Calculated properties

Tetrakis(dimethylamido)hafnium adsorbed on a full inhibitor layer of tris(dimethylamino)(methyl)silane (bound by SiMe(NMe2)3 → SiC5H15N2* + C2H6N*; 1.3 per nm²), less one molecule per cell, on bare W(110) (1.48 nm² cell) was studied in r²SCAN+rVV10 (remark: not checked against measurements), where its adsorption energy for molecular (undissociated) adsorption, negative if favorable equals -2.25 eV. Within RPBE//r²SCAN+rVV10, H2O adsorbed on a full inhibitor layer of trimethylamine (bound by NMe3 → C3H8N* + ½ H2; 3.2 per nm²) on Ru(0001) (clean surface) (1.57 nm² cell) (remark: r2SCAN+rVV10 missed its lab check on layers' densities and losses; includes a rearrangement of the surface) is found to have an adsorption energy for molecular (undissociated) adsorption, negative if favorable of -0.04 eV. Within optB88-vdW//r²SCAN+rVV10, H2 adsorbed on methylated amorphous SiO2 (a model of SiOCH), with 2.8 Si-CH3 and 1.4 OH per nm², carrying the product of Mo(CO)6 → Mo(CO)5* + CO (1.45 nm² cell) (remark: not checked against measurements; one patch of a glass that a learned potential made; the slab may have a lower form) is found to have an adsorption energy for molecular (undissociated) adsorption, negative if favorable of -0.15 eV. Within rev-vdW-DF2//r²SCAN+rVV10, tricarbonyl(2,3-dimethylbutadiene)ruthenium adsorbed on clean, unfunctionalized surface of amorphous HfO2 (1.19 nm² cell) (remark: this method missed its lab check on desorption; one patch of a glass that a learned potential made) is found to have an adsorption energy for molecular (undissociated) adsorption, negative if favorable of -1.02 eV. Tetrakis(dimethylamido)hafnium adsorbed on a full inhibitor layer of butanoic acid (bound by nPrCOOH → C4H7O2* + ½ H2; 6.1 per nm²) on bare Cu(111) (1.48 nm² cell) was studied in r²SCAN+rVV10 (remark: not checked against measurements), where its adsorption energy for molecular (undissociated) adsorption, negative if favorable equals -0.60 eV. MoO2Cl2 adsorbed on a full inhibitor layer of iodoethane (bound by EtI → C2H5* + I*; 1.7 per nm²) on bare TiN(100) (1.78 nm² cell) was studied in optB88-vdW//r²SCAN+rVV10 (remark: not checked against measurements), where its adsorption energy for molecular (undissociated) adsorption, negative if favorable equals -3.35 eV. Tetrakis(tert-butoxo)hafnium adsorbed on amorphous Si3N4 slab terminated by F (4.3 per nm²) and NH (4.3 per nm²) (1.16 nm² cell) was studied in r²SCAN+rVV10 (remark: not checked against measurements; crowded by its periodic images; one patch of a glass that a learned potential made; the slab has a lower form), where its adsorption energy for molecular (undissociated) adsorption, negative if favorable equals -1.26 eV. Within r²SCAN+rVV10, H2 adsorbed on a full inhibitor layer of acetic acid (bound by AcOH → C2H3O2* + H*; 3.2 per nm²) on clean C54-TiSi2(001) surface (1.57 nm² cell) (remark: this method missed its lab check on layers' densities and losses; the slab has a lower form) is found to have an adsorption energy for molecular (undissociated) adsorption, negative if favorable of -0.09 eV. Bis(ethylcyclopentadienyl)ruthenium adsorbed on bare tetragonal W2N(001), of the β-Mo2N type (1.46 nm² cell) was studied in RPBE//r²SCAN+rVV10 (remark: not checked against measurements; crowded by its periodic images; its electronic state is in doubt; the adsorbed molecule has a nearly broken bond; the slab has a lower form), where its adsorption energy for molecular (undissociated) adsorption, negative if favorable equals -0.31 eV. Within rev-vdW-DF2//r²SCAN+rVV10, MoCl5 adsorbed on a full inhibitor layer of (dimethylamino)trimethylsilane (bound by SiMe3(NMe2) → SiC3H9* + C2H6N*; 1.1 per nm²), less one molecule per cell, on Mo(110) with a (2×1) overlayer of 0.5 ML O in threefold hollow sites (1.82 nm² cell) (remark: not checked against measurements) is found to have an adsorption energy for molecular (undissociated) adsorption, negative if favorable of -2.29 eV. Bis(ethylcyclopentadienyl)ruthenium adsorbed on a full inhibitor layer of bis(dimethylamino)dimethylsilane (bound by SiMe2(NMe2)2 → SiC6H17N2* + ½ H2; 0.7 per nm²) on Co(0001) (clean surface) (1.47 nm² cell) was studied in r²SCAN+rVV10 (remark: not checked against measurements), where its adsorption energy for molecular (undissociated) adsorption, negative if favorable equals -1.07 eV. MoCl5 adsorbed on a full inhibitor layer of ethanol (bound by EtOH + OH* → C2H5O* + H2O; 3.4 per nm²), less one molecule per cell, on a-WO3 surface (4.1 OH nm⁻²) representing the native oxide of tungsten (1.46 nm² cell) was studied in r²SCAN+rVV10 (remark: not checked against measurements; one patch of a glass that a learned potential made), where its adsorption energy for molecular (undissociated) adsorption, negative if favorable equals -1.06 eV.